r2SCAN meta-GGA predicts that La2PtP2 in P6_3/mmc has an imaginary part of the interband dielectric function at 0.5 eV of 11, an imaginary part of the interband dielectric function at 0.75 eV of 6.5, an imaginary part of the interband dielectric function at 1 eV of 7.1, an imaginary part of the interband dielectric function at 1.25 eV of 11, an imaginary part of the interband dielectric function at 1.5 eV of 13 and an imaginary part of the interband dielectric function at 2 eV of 11.
r2SCAN meta-GGA gives AgAu4Zn10 in R-3m an imaginary part of the interband dielectric function at 3 eV of 9.1 and an imaginary part of the interband dielectric function at 5 eV of 2.8.
r²SCAN+rVV10 gives Zr2Te3 in C2/c an imaginary part of the interband dielectric function at 0.5 eV of 23, an imaginary part of the interband dielectric function at 0.75 eV of 24, an imaginary part of the interband dielectric function at 1 eV of 17, an imaginary part of the interband dielectric function at 1.25 eV of 10, an imaginary part of the interband dielectric function at 1.5 eV of 7.7 and an imaginary part of the interband dielectric function at 2 eV of 9.3.
r2SCAN meta-GGA predicts that RuIr5 in P4/mmm has an imaginary part of the interband dielectric function at 3 eV of 20 and an imaginary part of the interband dielectric function at 5 eV of 6.6.
r2SCAN meta-GGA gives Ta4Nb2W3 in P-3m1 an imaginary part of the interband dielectric function at 3 eV of 18 and an imaginary part of the interband dielectric function at 5 eV of 20.
r2SCAN meta-GGA gives Hf3ZrPt12 in P4/mmm an imaginary part of the interband dielectric function at 0.5 eV of 0.64, an imaginary part of the interband dielectric function at 0.75 eV of 1.0, an imaginary part of the interband dielectric function at 1 eV of 5.6, an imaginary part of the interband dielectric function at 1.25 eV of 15, an imaginary part of the interband dielectric function at 1.5 eV of 25 and an imaginary part of the interband dielectric function at 2 eV of 39.
r2SCAN meta-GGA predicts that La2YAlC in P4/mmm has an imaginary part of the interband dielectric function at 3 eV of 11 and an imaginary part of the interband dielectric function at 5 eV of 7.7.
r2SCAN meta-GGA gives BaAuAl in P213 an imaginary part of the interband dielectric function at 3 eV of 8.2 and an imaginary part of the interband dielectric function at 5 eV of 3.9.
r2SCAN meta-GGA predicts that AgZnGa3 in Cmcm has an imaginary part of the interband dielectric function at 3 eV of 12 and an imaginary part of the interband dielectric function at 5 eV of 3.1.
r2SCAN meta-GGA predicts that NiSi2 in Fm-3m has an imaginary part of the interband dielectric function at 0.5 eV of 41, an imaginary part of the interband dielectric function at 0.75 eV of 28, an imaginary part of the interband dielectric function at 1 eV of 14, an imaginary part of the interband dielectric function at 1.25 eV of 10, an imaginary part of the interband dielectric function at 1.5 eV of 8.4 and an imaginary part of the interband dielectric function at 2 eV of 12.
r2SCAN meta-GGA predicts that Zr2Rh2Ag in P4/mbm has an imaginary part of the interband dielectric function at 0.5 eV of 101, an imaginary part of the interband dielectric function at 0.75 eV of 51, an imaginary part of the interband dielectric function at 1 eV of 33, an imaginary part of the interband dielectric function at 1.25 eV of 24, an imaginary part of the interband dielectric function at 1.5 eV of 20 and an imaginary part of the interband dielectric function at 2 eV of 17.
r2SCAN meta-GGA gives Sc2Ag in Cmcm an imaginary part of the interband dielectric function at 3 eV of 7.7 and an imaginary part of the interband dielectric function at 5 eV of 4.8.
r2SCAN meta-GGA gives Zr5HgIn4 in P4/mmm an imaginary part of the interband dielectric function at 0.5 eV of 46, an imaginary part of the interband dielectric function at 0.75 eV of 32, an imaginary part of the interband dielectric function at 1 eV of 25, an imaginary part of the interband dielectric function at 1.25 eV of 19, an imaginary part of the interband dielectric function at 1.5 eV of 16 and an imaginary part of the interband dielectric function at 2 eV of 16.
r2SCAN meta-GGA gives SrGa4 in I4/mmm an imaginary part of the interband dielectric function at 3 eV of 23 and an imaginary part of the interband dielectric function at 5 eV of 5.3.
r2SCAN meta-GGA gives Hf3SiC2 in P6_3/mmc an imaginary part of the interband dielectric function at 0.5 eV of 19, an imaginary part of the interband dielectric function at 0.75 eV of 15, an imaginary part of the interband dielectric function at 1 eV of 15, an imaginary part of the interband dielectric function at 1.25 eV of 19, an imaginary part of the interband dielectric function at 1.5 eV of 21 and an imaginary part of the interband dielectric function at 2 eV of 20.
r2SCAN meta-GGA predicts that Y2PdGe in Amm2 has an imaginary part of the interband dielectric function at 3 eV of 8.4 and an imaginary part of the interband dielectric function at 5 eV of 9.4.
r2SCAN meta-GGA gives BaRhZn3 in Pm-3m an imaginary part of the interband dielectric function at 0.5 eV of 4.2, an imaginary part of the interband dielectric function at 0.75 eV of 8.4, an imaginary part of the interband dielectric function at 1 eV of 7.5, an imaginary part of the interband dielectric function at 1.25 eV of 4.3, an imaginary part of the interband dielectric function at 1.5 eV of 4.9 and an imaginary part of the interband dielectric function at 2 eV of 7.9.
r2SCAN meta-GGA predicts that RhZn2Al in I-4m2 has an imaginary part of the interband dielectric function at 3 eV of 16 and an imaginary part of the interband dielectric function at 5 eV of 12.
r2SCAN meta-GGA gives ScZr3Mo8 in R3m an imaginary part of the interband dielectric function at 0.5 eV of 57, an imaginary part of the interband dielectric function at 0.75 eV of 39, an imaginary part of the interband dielectric function at 1 eV of 47, an imaginary part of the interband dielectric function at 1.25 eV of 47, an imaginary part of the interband dielectric function at 1.5 eV of 48 and an imaginary part of the interband dielectric function at 2 eV of 39.
r2SCAN meta-GGA predicts that Ni2IrGe in P4/mmm has an imaginary part of the interband dielectric function at 3 eV of 17 and an imaginary part of the interband dielectric function at 5 eV of 9.0.
r2SCAN meta-GGA predicts that MgPd4Sn in C2/m has an imaginary part of the interband dielectric function at 0.5 eV of 62, an imaginary part of the interband dielectric function at 0.75 eV of 32, an imaginary part of the interband dielectric function at 1 eV of 23, an imaginary part of the interband dielectric function at 1.25 eV of 14, an imaginary part of the interband dielectric function at 1.5 eV of 12 and an imaginary part of the interband dielectric function at 2 eV of 11.
r2SCAN meta-GGA gives CaAgSn2 in P4/mmm an imaginary part of the interband dielectric function at 3 eV of 7.4 and an imaginary part of the interband dielectric function at 5 eV of 4.7.
r2SCAN meta-GGA gives ScCo4Ru in F-43m an imaginary part of the interband dielectric function at 3 eV of 20 and an imaginary part of the interband dielectric function at 5 eV of 8.4.
r2SCAN meta-GGA predicts that Y4ScS4 in I4/m has an imaginary part of the interband dielectric function at 0.5 eV of 39, an imaginary part of the interband dielectric function at 0.75 eV of 36, an imaginary part of the interband dielectric function at 1 eV of 34, an imaginary part of the interband dielectric function at 1.25 eV of 27, an imaginary part of the interband dielectric function at 1.5 eV of 20 and an imaginary part of the interband dielectric function at 2 eV of 7.2.
r2SCAN meta-GGA gives WPd12In3 in P4/mmm an imaginary part of the interband dielectric function at 3 eV of 15 and an imaginary part of the interband dielectric function at 5 eV of 5.9.
r2SCAN meta-GGA predicts that V15Ru in Pm-3m has an imaginary part of the interband dielectric function at 0.5 eV of 56, an imaginary part of the interband dielectric function at 0.75 eV of 24, an imaginary part of the interband dielectric function at 1 eV of 21, an imaginary part of the interband dielectric function at 1.25 eV of 20, an imaginary part of the interband dielectric function at 1.5 eV of 23 and an imaginary part of the interband dielectric function at 2 eV of 24.
r2SCAN meta-GGA predicts that Zr5C3As2 in R-3m has an imaginary part of the interband dielectric function at 3 eV of 13 and an imaginary part of the interband dielectric function at 5 eV of 8.9.
r2SCAN meta-GGA predicts that YPtCuSn2 in I-4m2 has an imaginary part of the interband dielectric function at 3 eV of 14 and an imaginary part of the interband dielectric function at 5 eV of 8.2.
r2SCAN meta-GGA predicts that Sc2Hf6Zr in C2/m has an imaginary part of the interband dielectric function at 3 eV of 14 and an imaginary part of the interband dielectric function at 5 eV of 7.1.
r2SCAN meta-GGA predicts that Pd3Cu7 in C2/m has an imaginary part of the interband dielectric function at 0.5 eV of 55, an imaginary part of the interband dielectric function at 0.75 eV of 28, an imaginary part of the interband dielectric function at 1 eV of 21, an imaginary part of the interband dielectric function at 1.25 eV of 24, an imaginary part of the interband dielectric function at 1.5 eV of 24 and an imaginary part of the interband dielectric function at 2 eV of 15.
r2SCAN meta-GGA predicts that BaAu2Si in Pm has an imaginary part of the interband dielectric function at 3 eV of 9.2 and an imaginary part of the interband dielectric function at 5 eV of 4.8.
r2SCAN meta-GGA gives Ca2PtIn in P4/mmm an imaginary part of the interband dielectric function at 0.5 eV of 26, an imaginary part of the interband dielectric function at 0.75 eV of 26, an imaginary part of the interband dielectric function at 1 eV of 29, an imaginary part of the interband dielectric function at 1.25 eV of 31, an imaginary part of the interband dielectric function at 1.5 eV of 14 and an imaginary part of the interband dielectric function at 2 eV of 6.1.